Sc₂V₂Ge₂N (space group No. 139) by HSE06 hybrid DFT -> N(E) within ~0.4 eV of EF 0.636 states/eV per atom
Ca₃YAl₈ (space group No. 156) by AM05 -> N(E) within ~0.4 eV of EF 0.532 states/eV per atom
(100) ScRu₄Sn₃ surface (space group No. 139), 6.7 Å film by HSE06 hybrid DFT -> N(E) within ~0.2 eV of EF 0.396 states/eV per atom
TiMo₂Al₂ (space group No. 127), neutral Va_Ti, 30-atom cell, from the pure elements by r2SCAN meta-GGA -> formation energy 3.38 eV
(010) Ti₅As₂S surface (space group No. 55), 15.1 Å film by r2SCAN meta-GGA -> ⟨dNN⟩ 2.418 Å, z_max − z_min of the slab's atomic positions 13.89 Å, minimum nearest-neighbour distance 2.221 Å
alpha-germanium telluride (space group No. 160), Bi_Ge, 1 in 27 by r2SCAN meta-GGA -> unit-cell edge length a 4.204 Å, c-axis lattice parameter 11.06 Å, average distance from the dopant site to its 3 nearest neighbors 3.027 Å, lattice volume change on a per-atom basis 1.084 %
ordered In₀.₆Al₀.₄N (space group No. 166), neutral Va_N (site 1 of 3), 70-atom cell, from the pure elements by HSE06 hybrid DFT (remark: doubtful: it includes the strain energy of another functional's geometry) -> formation energy 3.00 eV
In7NP6 (space group Imm2), neutral P-on-In antisite (site 4 of 4), 28-atom cell by DFT-LDA -> computed highest occupied to lowest unoccupied eigenvalue gap 0.140 eV